First-principles data

When the NbPdSi(10-10) surface (P-62m, no. 189) (9.2 Å thick film) is calculated with HSE12s, the computed band gap E_g is 0.00 eV.
We ran optB88-vdW on the SrYAuSe3(010) surface (P21/m, no. 11) (4.1 Å thick film) (remark: doubtful: it includes the strain energy of another functional's geometry) and found that its surface energy γ is 0.67 J/m².